| compound | space group | case | functional | remark | result |
|---|---|---|---|---|---|
| amorphous Si3N4 with 4.3 NH2 and 4.3 NH per nm² | - | 1-octanethiol adsorbed, 2.33 nm² cell | r²SCAN+rVV10 | one patch of a glass that a learned potential made; the slab has a lower form | shortest distance from the molecule's H to the surface's N 2.00 Å; shortest distance from the molecule's S to the surface's H 2.45 Å; net Bader charge of the adsorbed molecule -0.05 e |
| interstitial C at the asymmetric 61.9° grain boundary (1 -5 5)/(-7 -1 1) (Σ17) in bcc Mo | - | site ranked 3 of 64 from the most stable by a learned potential, 0.71 solute atoms per nm² | PBEsol | not checked against measurements | segregation energy from its most stable site in bulk Mo (negative if bound) -1.82 eV |
| gaseous TaEtCl2 | - | name: dichloro(ethyl)tantalum | ωB97M-V//ωB97X-D3(BJ) | not checked against measurements; a ground state's spin is unsure | vertical ionization energy 7.38 eV; adiabatic ionization energy (the cation is rearranged) 6.66 eV; vertical electron affinity 0.98 eV; adiabatic electron affinity 1.12 eV; anion vertical detachment energy 1.30 eV |
| cubic diamond (C) | - | Mo<sub>C</sub>, net charge +1, 1 unpaired e⁻, 1E20 defects/cc, free-carrier scattering omitted | r²SCAN + T-matrix and Boltzmann transport | this method missed its lab check on dopants that give free carriers; leaves out scattering by the defect's spin or reorientation; rough, as its electronic state depends on the k-points | lattice thermal conductivity at 300 K (with only the defect's mass change) 553 W/(m K); lattice thermal conductivity at 300 K (with only the defect's force-constant change) 424 W/(m K) |
| wurtzite GaN | No. 186 | W<sub>i</sub>, total magnetization (μB): 1 for q = +1, 0 for q = 0 | DD-r²SCAN | the same atoms are lower as another defect; such values missed their lab check | emission width at 0 K (hole capture at charge 0) 0.35 eV |
| the aqueous oxidation of the Si-H bond of Si(SiH3)(OH)2-H (a cluster model of silicon) by H2O2 | - | 3 further explicit waters, etchant at 1 mol/L, an alternative to the lowest path found, multistep oxidation | ωB97M-V/SMD//B3LYP-D4 | this method missed its lab check; probably too high, as this functional overestimates saddles with a long O-O bond | Gibbs energy barrier at 25 °C (largest rise from the reactants or any minimum reached first) 126.3 kJ/mol |
| Si_2O≡Si dangling bond near the Si(001)/HfSiO<sub>4</sub> interface | - | 0.6 Å into the Si from interface 2, the lower (001) face of Si against HfSiO4, total charge 0, reaction: Si• + HF → Si-F + H | HISS | one path at one site in one model; the released atom ends up bonded, not free; an end point may not be fully relaxed; the path dips below its start; not checked against measurements | energy of the initial state relative to the neutral dangling bond alone and HF in the gas -0.17 eV |
| wurtzite Al0.75Sc0.25N with Hf on 2.08% of the cation sites and C on 2.08% of the anion sites | - | stress-free, one quasi-random Al35Sc12HfCN47 cell | PBEsol | the same calculation in r2SCAN+rVV10 missed its lab check | optical permittivity perpendicular to c 5.33; optical permittivity along c 5.68 |
| cubic CoSi<sub>2</sub> | No. 225 | freestanding 0.61 nm thick membrane with (111) surface orientation, made, 6 atomic layers, Si termination top and bottom, bulk-truncated d<sub>12</sub>(Si–Co) = 0.77 Å, ordered F adatoms (8.2 nm⁻²) on the top face only, 300 K, I ∥ [10-1] | RPBE on rescaled r²SCAN geometries | not checked against measurements | ballistic conductance per width (Fermi level shifted by -0.2 eV) 5.78 G₀/nm; ballistic conductance per width (Fermi level shifted by -0.1 eV) 5.02 G₀/nm; ballistic conductance per width (Fermi level shifted by +0.1 eV) 4.64 G₀/nm; ballistic conductance per width (Fermi level shifted by +0.2 eV) 4.90 G₀/nm |
| F/SiO<sub>2</sub>(0001) (α-quartz, F coverage 9.7 nm⁻²) | - | etch step (*O)2SiF2 + CHF3(g) → (*O)SiF3 + *OCHF2 (CHF3 breaking the Si-O back bond), simulation cell of 1.44 nm² | rev-vdW-DF2//r²SCAN+rVV10 | r2SCAN+rVV10 missed its lab check on barriers | activation barrier (from the adsorbed state) 2.89 eV; transition-state energy (relative to the separated reactants) 2.72 eV; reverse barrier 1.40 eV; overall barrier (largest rise from any state to a later one) 2.89 eV |
| an isolated pair of neutral Rb atoms | - | lowest electronic state found, spin-unrestricted | scalar-relativistic r²SCAN | - | expectation value of S² (3.5 Å apart) 0.00 |
| hydrogenated amorphous silicon nitride (a-SiN:H, 20 at.% H, Si<sub>44</sub>N<sub>62</sub>H<sub>26</sub> supercell) | - | reaction Si-H + CH3OH → Si-OCH3 + H2 of one molecule with one Si-H bond, at one 1.47 Å Si–H bond selected for a low transition-state energy, attacked Si coordinated by 1 H and 3 N, leaving H by 1 Si | r²SCAN+rVV10 | barely checked against measurements; the glass is a bond-switching model; probably about 0.2 eV too low, to judge by coupled cluster on molecules | transition-state energy (relative to the free gas and the empty glass) 0.98 eV; activation barrier (from the molecule's lowest state beside the bond) 1.91 eV |
| otherwise hydrogen-covered germanium (001)-(2×1) surface | - | reaction SiH2CH3* → SiH* + CH4(g) (elimination from an adsorbed fragment; the group's CH3 leaves with one of its own H atoms) at the two atoms of one dimer (Ge-SiH2CH3 and Ge-H), A = 2.56 nm² per surface cell | r²SCAN+rVV10 | not checked against measurements | activation barrier (from the start of the path) 2.76 eV; reverse barrier (from the adsorbed products) 1.13 eV; overall barrier (largest rise from any state to a later one, desorption included) 2.76 eV |
| fluorinated (-111) surface of monoclinic HfO<sub>2</sub> with 18.3 F atoms per nm² | - | top Hf atom (originally bonded to already come out onto the surface, 6.3 Å from its site, and has 6 F) carrying 1 Br (the surface has 1 F fewer), restructured surface, 1.31 nm² supercell | r²SCAN+rVV10 | the surface has many rebuilt forms, and lower ones may exist; the surface is metastable, as it has a lower form | Bader charge of the Hf atom 2.74 e; outward displacement of the Hf atom -0.01 Å; length of the Hf atom's shortest bond to the surface 2.19 Å; number of the Hf atom's remaining bonds to the surface 3 |
| hexagonal NbAu<sub>2</sub> | No. 191 | DFT-r2SCAN optimised crystal structure | r²SCAN + Boltzmann transport with a constant mean free path | not checked against measurements; the lattice has imaginary phonons at 295 K in one or more functionals | transverse orbital magnetoresistance Δρ/ρ (averaged over three axes, with field times mean free path at 100 T nm) 0.78 %; transverse orbital magnetoresistance Δρ/ρ (averaged over three axes, with field times mean free path at 1000 T nm) 33 %; longitudinal orbital magnetoresistance Δρ/ρ (averaged over three axes, with field times mean free path at 100 T nm) 0.14 %; longitudinal orbital magnetoresistance Δρ/ρ (averaged over three axes, with field times mean free path at 1000 T nm) 2.5 % |
| amorphous In2O3 | - | metal with the most spin at an O vacancy (charge +1) | HSE06 on r²SCAN geometries | not checked against measurements; a learned potential made the glass; this method's Ga and In couplings were 30 to 70% too small in two measured radicals; the isotropic part lacks core polarization; such forms are almost never the stable ones; most sites may ionize in a larger cell | isotropic ¹¹⁵In hyperfine coupling (mean over 6 sites where that is In) 2656 MHz; isotropic ¹¹⁵In hyperfine coupling (lowest of 6 sites where that is In) 1871 MHz; isotropic ¹¹⁵In hyperfine coupling (highest of 6 sites where that is In) 3754 MHz; scatter (1σ) of the isotropic ¹¹⁵In hyperfine coupling (over 6 sites where that is In) 810 MHz |